Compound & Space group & Method & Remark & Direct absorption edge (α = 1 μm⁻¹) [eV] & Calculated absorption onset relative to the band gap [eV] & Direct absorption edge (α = 10 μm⁻¹) [eV] & α at 589 nm (direct transitions only) [per μm] & Ideal solar conversion efficiency of a 0.5 micron thick PV cell without phonon-assisted absorption [%] \\
\hline
Cs$_4$CdNi$_3$F$_{12}$ & R$\bar{3}$m & r2SCAN+U shifted to the HSE06 gap & - & 6.11 & 0.21 & 7.51 & 0.00 & 0.0 \\
chalcopyrite copper aluminum sulfide & I$\bar{4}$2d & r2SCAN shifted to the HSE06 gap & - & 3.35 & 0.19 & 4.16 & 0.00 & 2.1 \\
rhombohedral sodium hexafluoroarsenate(V) & - & r2SCAN shifted to the HSE06 gap & - & 8.76 & 0.48 & 9.06 & 0.00 & 0.0 \\
K$_2$LiCeCl$_6$ & P2$_1$/c & r2SCAN+U shifted to the HSE06 gap & - & 6.28 & 1.43 & 7.83 & 0.00 & 0.0 \\
Tl2MgF4 & I4/mmm & r2SCAN shifted to the HSE06 gap & - & 4.70 & 0.00 & 4.84 & 0.00 & 0.0 \\
BaPbCl$_4$ & P4/mmm & r2SCAN+rVV10 shifted to the HSE06 gap & - & 4.82 & 0.59 & 5.50 & 0.00 & 0.0 \\
FeGaF5 & C2/m, no. 12 & r2SCAN+U shifted to the HSE06 gap & - & 6.41 & 2.63 & 7.77 & 0.00 & 0.0 \\
LiScMo2O8 & P-3m1 & r2SCAN shifted to the HSE06 gap & - & 5.35 & 0.14 & 5.44 & 0.00 & 0.0 \\
NaCeVO5 & C2/c & r2SCAN shifted to the HSE06 gap & - & 4.23 & 0.29 & 4.60 & 0.00 & 0.0 \\
mullite-type PrMn$_2$O$_5$ & - & r2SCAN+U shifted to the HSE06 gap & 4f levels left out & 3.35 & 0.23 & 3.72 & 0.00 & 2.2 \\
Ba$_2$Hg(BO$_3$)$_2$ & C2/m & r2SCAN shifted to the HSE06 gap & - & 3.95 & 1.00 & 4.93 & 0.00 & 0.3 \\
Tl2ThI2Br4 & C2/m, no. 12 & r2SCAN+rVV10 shifted to the HSE06 gap & - & 4.49 & 0.31 & 4.62 & 0.00 & 0.0 \\
GaNbO$_4$ (gallium orthoniobate) & I4$_1$md & r2SCAN shifted to the HSE06 gap & - & 4.28 & 0.83 & 4.94 & 0.00 & 0.0 \\
RbLaO$_2$ & P6$_3$/mmc & r2SCAN shifted to the HSE06 gap & - & 5.09 & 0.12 & 5.53 & 0.00 & 0.0 \\
CsBa$_2$PuO$_6$ & P2$_1$/c & r2SCAN shifted to the HSE06 gap & - & 3.49 & 0.26 & 3.61 & 0.00 & 1.3 \\
C$_{14}$H$_{13}$BrClN$_3$O$_3$ & P$\bar{1}$ & r2SCAN+rVV10 shifted to the HSE06 gap & - & 3.13 & 0.09 & 3.38 & 0.00 & 3.3 \\